r2SCAN predicts that Hf2VAl (space group P4/mmm) has a plasma frequency of 3.21 eV, a √⟨v_F²⟩ of 4.03 ×10⁵ m/s, a ρλ of 21.1 ×10⁻¹⁶ Ω m², a lowest free-carrier plasma energy of 2.89 eV, a maximum plasma energy ħω_p of 3.35 eV and a ρ × λ (best axis) of 19.6 ×10⁻¹⁶ Ω m².
r2SCAN gives Th3Ga2 (space group P4/mbm) a plasma frequency of 2.96 eV, a √⟨v_F²⟩ of 3.04 ×10⁵ m/s, a ρλ of 18.6 ×10⁻¹⁶ Ω m², a lowest free-carrier plasma energy of 2.95 eV, a maximum plasma energy ħω_p of 2.98 eV and a ρ × λ (best axis) of 18.5 ×10⁻¹⁶ Ω m².
r2SCAN gives MgCu4Au (space group F-43m) a plasma frequency of 6.29 eV, a √⟨v_F²⟩ of 8.07 ×10⁵ m/s and a ρλ of 10.8 ×10⁻¹⁶ Ω m².
r2SCAN predicts that Fe9Ge (space group C2/m) has a plasma frequency of 4.44 eV, a √⟨v_F²⟩ of 4.61 ×10⁵ m/s, a ρλ of 13.6 ×10⁻¹⁶ Ω m², a lowest free-carrier plasma energy of 4.30 eV, a maximum plasma energy ħω_p of 4.55 eV and a ρ × λ (best axis) of 13.0 ×10⁻¹⁶ Ω m².
r2SCAN predicts that MnPd4Pt (space group Cmmm) has a plasma frequency of 5.27 eV, a √⟨v_F²⟩ of 5.04 ×10⁵ m/s, a ρλ of 10.5 ×10⁻¹⁶ Ω m², a lowest free-carrier plasma energy of 5.06 eV, a maximum plasma energy ħω_p of 5.41 eV and a ρ × λ (best axis) of 9.85 ×10⁻¹⁶ Ω m².
r2SCAN predicts that La2MgCu3 (space group P-3m1) has a plasma frequency of 2.97 eV, a √⟨v_F²⟩ of 3.34 ×10⁵ m/s, a ρλ of 19.5 ×10⁻¹⁶ Ω m², a lowest free-carrier plasma energy of 2.67 eV, a maximum plasma energy ħω_p of 3.51 eV and a ρ × λ (best axis) of 14.9 ×10⁻¹⁶ Ω m².
r2SCAN gives Sc3Zn (space group Immm) a plasma frequency of 2.79 eV, a √⟨v_F²⟩ of 2.96 ×10⁵ m/s, a ρλ of 20.2 ×10⁻¹⁶ Ω m², a lowest free-carrier plasma energy of 2.22 eV, a maximum plasma energy ħω_p of 3.48 eV and a ρ × λ (best axis) of 14.4 ×10⁻¹⁶ Ω m².
r2SCAN gives Sc3Rh4As4 (space group Immm) a plasma frequency of 2.72 eV, a √⟨v_F²⟩ of 3.40 ×10⁵ m/s, a ρλ of 24.4 ×10⁻¹⁶ Ω m², a lowest free-carrier plasma energy of 2.02 eV, a maximum plasma energy ħω_p of 3.35 eV and a ρ × λ (best axis) of 16.9 ×10⁻¹⁶ Ω m².
r2SCAN gives NbCoNi6 (space group C2/m) a plasma frequency of 3.11 eV, a √⟨v_F²⟩ of 2.29 ×10⁵ m/s, a ρλ of 14.0 ×10⁻¹⁶ Ω m², a lowest free-carrier plasma energy of 2.71 eV, a maximum plasma energy ħω_p of 3.55 eV and a ρ × λ (best axis) of 10.8 ×10⁻¹⁶ Ω m².
r2SCAN+rVV10 predicts that MnZrSe4 (space group C2/m) has a plasma frequency of 1.70 eV, a √⟨v_F²⟩ of 3.44 ×10⁵ m/s, a ρλ of 60.9 ×10⁻¹⁶ Ω m², a lowest free-carrier plasma energy of 1.32 eV, a maximum plasma energy ħω_p of 1.88 eV and a ρ × λ (best axis) of 51.3 ×10⁻¹⁶ Ω m².
r2SCAN predicts that Dy2Pt7In16 (space group Cmmm) has a plasma frequency of 3.99 eV, a √⟨v_F²⟩ of 5.84 ×10⁵ m/s, a ρλ of 19.8 ×10⁻¹⁶ Ω m², a lowest free-carrier plasma energy of 2.66 eV, a maximum plasma energy ħω_p of 5.58 eV and a ρ × λ (best axis) of 11.0 ×10⁻¹⁶ Ω m².
r2SCAN predicts that ThMn2Si2 (space group I4/mmm) has a plasma frequency of 2.37 eV, a √⟨v_F²⟩ of 3.32 ×10⁵ m/s, a ρλ of 30.3 ×10⁻¹⁶ Ω m², a lowest free-carrier plasma energy of 2.07 eV, a maximum plasma energy ħω_p of 2.87 eV and a ρ × λ (best axis) of 21.4 ×10⁻¹⁶ Ω m².